Calculated properties

r²SCAN on r²SCAN+rVV10 geometries run on a free-standing (100) film of 5 cation layers cut from non-polar orthorhombic (Pbcn) ZrO2, indexed on a 5.0 × 5.6 × 5.2 Å cell, bare (remark: not checked against measurements) finished: relative energy of the parent bulk polymorph, referenced to bulk monoclinic P21/c = 125.9 meV per cation
transition-state theory on rev-vdW-DF2//r²SCAN+rVV10 run on amorphous SiO2 with 4.1 Si-CH3 per nm², RuO4 adsorbed, 1.45 nm² cell, gas at 10 Pa (remark: not checked against measurements; a lower, reacted state exists; one patch of a glass that a learned potential made; the slab may have a lower form) finished: log10 of the fractional coverage of physisorbed or chemisorbed intact molecules in equilibrium with the gas at 250 °C, not counting reactions = -7.9
r²SCAN+rVV10 run on ZrO2 in the polar orthorhombic Pca2_1 structure doped with Si at 6.25% of cation sites and containing uncompensated O vacancies at 1.56% of O sites, stress-free, one quasi-random Zr30Si2O63 cell, uniform polarization reversal through the tetragonal structure (remark: not checked against measurements) finished: relative energy of the reversed state (initial state = 0, dopants not redistributed) = 21.0 meV per formula unit, half the switched polarization along c = 42.5 μC cm⁻²
HSE06 hybrid DFT run on w-aluminum nitride, V_N, charge -2, spin 1/2, about Cs symmetry, nucleus: Al with 3 N at 1.93 to 1.96 Å, 2.74 Å from the atom with the most spin (remark: rough, as it's sensitive to the k-mesh; the isotropic part lacks core polarization) finished: ²⁷Al Fermi contact coupling A_iso = 33.5 MHz, ²⁷Al anisotropic hyperfine constant b (A∥ = a + 2b) = -4.75 MHz